stepped Si(001)-(2×1) with rebonded SB steps, H-terminated except at the reaction site, reaction Cl* + H* → HCl(g) (recombinative desorption) at the two atoms of the upper terrace's last dimer (Si-Cl and Si-H), lateral cell area of 4.73 nm²
functional: HSE06-D3(BJ)//r2SCAN+rVV10
remark: not checked against measurements; a bare dimer is flat rather than buckled in some state
reaction energy to the separated products: 2.90 eV
surface reaction energy excluding product desorption: 2.60 eV
E_des of the gaseous product: 0.30 eV

bare Cu(111) substrate, ordered monolayer of the alkyne C6H10 (R-C≡CH → RCC* + ½ H2, R = butyl), grafting density 3.64 molecules/nm², 1 per simulation cell
functional: r2SCAN+rVV10 on rev-vdW-DF2 geometries
remark: not checked against measurements
monolayer formation energy per molecule from the uncoated substrate and the vapor (negative values favorable): -1.27 eV
work function Φ of the uncoated substrate: 4.95 eV

gas-phase dissociative ionization e⁻ + SnMe3(dmp) → SnMe3⁺ + dmp + 2 e⁻, dmp: 3-dimethylaminopropyl
functional: B2GP-PLYP-D3(BJ)//ωB97X-D3(BJ)
remark: not checked against measurements
thermochemical threshold Eth(0 K): 9.22 eV

amorphous In-Ga-Zn oxide (In:Ga:Zn = 2:1:1), In atom (neighbours O at 2.03, 2.04 and 2.09 Å; H at 1.75 Å; nearest metal Zn at 3.21 Å; 1.75 Å from the defect) at interstitial H (charge -1; as H on metal; nearest metals In at 1.7 Å, In at 2.1 Å, Zn at 2.5 Å, In at 3.2 Å and In at 3.4 Å)
functional: LAK ΔSCF on r2SCAN geometries
remark: not checked against measurements; a learned potential made the glass; usually not the lowest form at this charge; includes a lasting rearrangement of the glass; without the cell's charged background, about 0.2 eV higher per unit of positive charge
EB(In 3d) − ⟨EB(In 3d, defect-free film)⟩: 0.12 eV

gas-phase reaction SiMe2(NMe2)2 + H2O → SiMe2(NMe2)(OH) + HNMe2
functional: ωB97M-V//PBE0-D3(BJ)
remark: not checked against measurements; the barrier from the reactants' complex may be much higher
enthalpy of activation, ΔH‡, at T = 298 K for a single step, with separated reactants as the zero of enthalpy: 82.5 kJ mol⁻¹
Gibbs free energy of activation at 298 K and 1 bar (one step, relative to separated reactants): 131 kJ mol⁻¹
Gibbs free energy of activation at 500 K and 1 bar (one step, relative to separated reactants): 164 kJ mol⁻¹
Gibbs free energy of activation at 700 K and 1 bar (one step, relative to separated reactants): 196 kJ mol⁻¹

a-In–Ga–Zn–O with cation ratio In:Ga:Zn = 5:1:6, O atom (bonded to 3 Zn; 2.78 Å from the defect) at an O vacancy (charge 0; the missing O was bonded to 2 In and 2 Zn; nearest metals In at 1.6 Å, Zn at 1.8 Å, Zn at 2.1 Å, In at 2.3 Å and Ga at 3.7 Å)
functional: LAK on r2SCAN geometries
remark: such values missed their lab check; a learned potential made the glass; the sign means little, as η is near 1
C_Q (e²qQ/h) of ¹⁷O: -2.73 MHz

polar orthorhombic zirconia, Ag_Zr center
functional: r2SCAN with HSE06 band edges
remark: such peaks were too low in GaN
luminescence peak if a centre of charge -3 captures a hole radiatively: 2.00 eV

SiMeCl3 adsorbed on bare Mo(110), molecular adsorbate, areal density 0.89 nm⁻²
functional: vdW-DF2
remark: the same calculation in r2SCAN+rVV10 missed its lab check; at best metastable, as a reacted form is lower in r2SCAN+rVV10
electronic adsorption energy ΔE_ads, exothermic negative: -0.42 eV

O-deficient orthorhombic Pca2_1 HfO2 with uncompensated vacancies on 6.25% of the O sites, stress-free Hf32O60 cell, monodomain, 1 = long axis, 3 = polarization direction with fluorite as the nonpolar reference
functional: r2SCAN+rVV10
remark: not checked against measurements
e33: -2.00 C/m2
e31: -1.34 C/m2
e32: -1.46 C/m2
e15: -0.12 C/m2
e24: 0.68 C/m2

gaseous HfI4, 10 Pa in 100 Pa of N2
functional: PBE0-D3(BJ)
remark: not checked against measurements
log10 of the fraction of formula units in monomeric form at equilibrium at 100 °C: 0.0
log10 of the fraction of formula units in monomeric form at equilibrium at 200 °C: 0.0
log10 of the fraction of formula units in monomeric form at equilibrium at 300 °C: 0.0
log10 of the fraction of formula units in monomeric form at equilibrium at 400 °C: 0.0

bare Co(0001), reaction [C4H7O]* + HfCl4 → Cl* + [C4H7O]HfCl3* at a full inhibitor layer of butanal (bound by butanal → C4H7O* + ½ H2; 6.1 per nm²), less one molecule per cell,, 1.47 nm² cell, gas at 10 Pa
functional: transition-state theory on rev-vdW-DF2//r2SCAN+rVV10
remark: not checked against measurements; from a constrained structure, not a true saddle; the reference layer relaxed to a lower form; the top may be a constrained point on the way into the layer; with estimated vibrations
Arrhenius activation energy of the surface reaction starting from the adsorbed state at 250 °C: 0.81 eV
log10 k_fwd (k_fwd in s⁻¹, adsorbed reactant) at 250 °C: 4.6
log10 kr (reverse reaction, kr in s⁻¹) at 250 °C: -1.4
log10 of forward reaction events per site per second at 250 °C, disregarding the reverse reaction: -7.3

a-In–Ga–Zn–O with cation ratio In:Ga:Zn = 5:1:3, O atom (bonded to 3 In and 1 Zn; to 3 In without the defect; 3.87 Å from the defect) at interstitial H (charge +1; as a hydroxyl; nearest metals Zn at 2.4 Å, In at 2.6 Å, Ga at 2.6 Å, In at 2.8 Å and In at 3.1 Å)
functional: r²SCAN
remark: not checked against measurements; a learned potential made the glass; without the cell's charged background, about 0.2 eV higher per unit of positive charge; with the core hole its sign may differ
O 1s BE shift (initial state only) vs. mean O BE of the defect-free film: 0.49 eV
O 1s binding energy shift in the initial-state approximation, relative to the same atom without the defect: 0.50 eV

splitting of CHCHC* into CHC* + CH* on the mixed aluminum/scandium-terminated Al3Sc(111) surface
functional: r2SCAN+rVV10//rev-vdW-DF2
remark: the same calculation in rev-vdW-DF2 missed its lab check; the saddle has no imaginary mode on a rigid slab
forward activation barrier from the adsorbed reactant: 1.39 eV

near-interfacial V_O in an amorphous HfO2/In3GaZn2O8 bilayer, both layers amorphous, 1.2 Å into the amorphous In3GaZn2O8 from interface 1, total charge 0, reaction: the O vacancy + H2 → 2 H on its cations
functional: HISS
remark: one path at one site in one model; not checked against measurements
initial-state energy on the reaction path, measured from the bare neutral site and isolated H2: 0.33 eV
transition-state energy relative to the isolated neutral site and gas-phase H2: 1.32 eV
final-state energy on the reaction path, measured from the unreacted neutral site and isolated H2: -0.34 eV

clean tungsten (110) surface, bis(tert-butylimido)bis(dimethylamido)molybdenum adsorbed on a full inhibitor layer of 3-hexyne (bound by hexyne → C6H9* + ½ H2; 3.4 per nm²), less one molecule per cell,, 10 Pa gas pressure, 1.48 nm² cell
functional: transition-state theory on rev-vdW-DF2//r2SCAN+rVV10
remark: not checked against measurements; with estimated vibrations
base-10 logarithm of the equilibrium fractional coverage of the intact adsorbate at 250 °C, without reactions: -9.2

gas-phase reaction TiH(OMe)3 → Ti(OMe)2 + MeOH
functional: transition-state theory on ωB97M(2)//PBE0-D3(BJ)
remark: not checked against measurements; the saddle lies below the separated products; the program warned about an electronic state; the products need a change of spin
log10 of the high-pressure-limit rate constant in s⁻¹ at 200 °C: -12.4
log10 of the high-pressure-limit rate constant in s⁻¹ at 300 °C: -7.8
log10 of the high-pressure-limit rate constant in s⁻¹ at 400 °C: -4.5